{"compound": "cubic Laves phase TaCo2", "method": "r²SCAN", "lattice constant a [Å]": 6.754, "density [g/cm³]": 12.88, "mean distance to the nearest neighbour [Å]": 2.525, "lab value": "a = 6.729 Å (β, f.c.c.); TaCo2 (α, MgZn2 type, P63/mmc): density = 12.73 g/cm³ (X-ray density, X-ray diffraction)"}
{"compound": "SnSiGe2", "space_group": "Pm", "method": "PBEsol+SOC", "density of states within about 0.2 eV of the Fermi level [states/eV per atom]": 0.042}